Calculated properties

At the LC-ωPBE-D3(BJ)/SMD//B3LYP-D4 level, the aqueous oxidation of the Ge-Ge bond of Ge(OGeH3)(GeH3)2-GeH3 (a cluster model of germanium under its native oxide) by H2O2 (3 addl. explicit H2O, 1 M etchant, alt. path (not lowest found), stepwise oxidation) (remark: this method missed its lab check; ωB97M-V's barriers for Ge and SiGe are far above those from measured etch rates) shows a ΔG‡ at 25 °C (maximum rise in G from the reactants or any prior minimum) of 173.2 kJ mol⁻¹.